Calculated properties

Cr3Se4 (space group P-1)
functional: PBEsol
near-Fermi-level density of states (DOS, window half-width ≈ 0.4 eV): 0.498 states/eV per atom
maximum local spin moment: 2.681 μ_B
lab value: Cr3Se4 (C2/m): ordered moment 4 μB (for Cr, 4.2 K, Cr I site)

Sn2Ta2SSe7 (space group P3m1), (0001) in-plane biaxial strain of +1.6%
functional: LDA
near-Fermi-level density of states (DOS, window half-width ≈ 0.4 eV): 0.376 states/eV per atom

FeCoSi (space group Pnma), at 10 gigapascals
functional: HISS
remark: doubtful: the cells may be in different spin or electronic states, so their differences needn't come from the stated change
near-Fermi-level density of states (DOS, window half-width ≈ 0.4 eV): 0.234 states/eV per atom
near-E_F spin polarization: -7.26 %
maximum local spin moment: 2.541 μ_B

ordered Be2Hf0.25Ti0.75 (space group Fmmm)
functional: HISS
near-Fermi-level density of states (DOS, window half-width ≈ 0.4 eV): 0.410 states/eV per atom

MoZrSeTe3 (space group P3m1), shear strain of +0.75% between the [11-20] and [0001] directions
functional: r2SCAN+rVV10
near-Fermi-level density of states (DOS, window half-width ≈ 0.4 eV): 0.274 states/eV per atom
energy difference ΔE with respect to the unstrained lattice: 0.053 meV/atom
shear stress σ_s: 0.057 GPa

Ta5S8 (space group C2/m), at 6 gigapascals
functional: LDA
near-Fermi-level density of states (DOS, window half-width ≈ 0.4 eV): 0.347 states/eV per atom

Ba3Mg6Pt3Ag2Au (space group Fmm2), under biaxial strain of +3% in the (010) plane, other dimensions fixed
functional: r2SCAN
remark: doubtful: the average over energy may be far from the value at the Fermi level itself, and can even change the other way
near-Fermi-level density of states (DOS, window half-width ≈ 0.4 eV): 0.427 states/eV per atom

copper indium diselenide (space group Cmmm), 67% unlike-species pairs, P2/m ordering
functional: PBEsol
near-Fermi-level density of states (DOS, window half-width ≈ 0.4 eV): 0.378 states/eV per atom

Ti2Rh2Co2ZnAl (space group P4mm)
functional: r2SCAN
near-Fermi-level density of states (DOS, window half-width ≈ 0.4 eV): 0.294 states/eV per atom
near-E_F spin polarization: 57.20 %
maximum local spin moment: 1.049 μ_B
energy relative to the ordered P-4m2 structure: -57.48 meV/atom

V6NiP (space group Pm-3)
functional: r2SCAN
near-Fermi-level density of states (DOS, window half-width ≈ 0.4 eV): 1.003 states/eV per atom
near-E_F spin polarization: 5.37 %
maximum local spin moment: 0.452 μ_B

Ce2PdIn8 (space group P4/mmm)
functional: PBEsol+SOC
near-Fermi-level density of states (DOS, window half-width ≈ 0.4 eV): 1.525 states/eV per atom
maximum local spin moment: 0.460 μ_B
magnitude of the largest atomic orbital magnetic moment: 0.346 μ_B

Ta2MoSi2C5 (space group P3m1), 43% unlike-species pairs, P3m1 ordering
functional: rMS-RPBEl
near-Fermi-level density of states (DOS, window half-width ≈ 0.4 eV): 0.418 states/eV per atom

Ir2BC (space group P-6m2)
functional: PBEsol
near-Fermi-level density of states (DOS, window half-width ≈ 0.4 eV): 0.442 states/eV per atom

TaTiW2Co8 (space group P3m1)
functional: BEEF-vdW
near-Fermi-level density of states (DOS, window half-width ≈ 0.4 eV): 1.585 states/eV per atom

TiW2AlC2 (space group P63/mmc)
functional: HSE06
near-Fermi-level density of states (DOS, window half-width ≈ 0.4 eV): 0.330 states/eV per atom

CoCu6Al7 (space group P2/m)
functional: r2SCAN+rVV10
near-Fermi-level density of states (DOS, window half-width ≈ 0.4 eV): 0.235 states/eV per atom